Simulation summary

LAK on r²SCAN geometries gives a Zn atom (bonded to 5 O; 3.58 Å from the defect) at an O vacancy holding one H (charge -1; as H on metal; the missing O was bonded to 2 In, 1 Ga and 1 Zn; nearest metals Zn at 1.6 Å, In at 2.0 Å, In at 2.7 Å, Ga at 3.3 Å and Zn at 3.4 Å) in low-density amorphous InGaZnO$_{4}$ (5.53 g/cm³) (remark: such values missed their lab check; a learned potential made the glass; metals trap two of the electrons, and in HSE06 such forms are almost never as stable as charge +1; includes a lasting rearrangement of the glass) a ⁶⁷Zn quadrupolar coupling constant C_Q of 13.9 MHz.